Simulation summary

MACE-MPA-0 (machine-learned potential) predicts that CMoNZr (space group #156) has a lowest optical phonon at the zone centre (negative if imaginary) of 63.01 cm⁻¹.
PET-OMat-S (machine-learned potential) gives tetragonal PbTiO3 (space group P4mm) (+1.6% uniaxial strain along [001]) a lowest optical phonon at the zone centre (negative if imaginary) of 92.96 cm⁻¹.